{"compound": "Ni-Al compound NiAl", "space_group": "Pm-3m", "system": "Sn on the Al site (Sn_Al), rich conditions defined by equilibrium with the elemental solids or by vacancy formation energies falling to zero, other intermetallic or compound phases disregarded", "method": "RPBE on r2SCAN geometries", "remark": "not checked against measurements", "defect formation energy of dissolved Sn, Ni-rich chemical potentials, bulk Sn reference [eV]": 0.28, "defect formation energy of dissolved Sn, Al-rich chemical potentials, bulk Sn reference [eV]": 1.32}